Crystal	Symmetry	System	Theory	Remark	Result
the gas-phase dissociative electron attachment e⁻ + FeCp(CO) → FeCp⁻ + CO	-	-	PBE0-D3(BJ)//ωB97X-D3(BJ)	not checked against measurements	0 K thermochemical threshold energy 1.17 eV
orthorhombic NiSi	Pnma	(001) cleavage, MnP-type cell with c > a > b, cleaved at a 0.93 Å layer spacing, leaving Si atoms topmost on each face	r²SCAN+rVV10 on r²SCAN geometries	not checked against measurements	relaxed W$_{sep}$ (1×1 cell, total for the two surfaces) 4.68 J/m2; rigid decohesion energy (sum over both surfaces, no relaxation) 4.94 J/m2; critical stress σ$_c$ for rigid cleavage, estimated at the r²SCAN peak-stress opening 31.9 GPa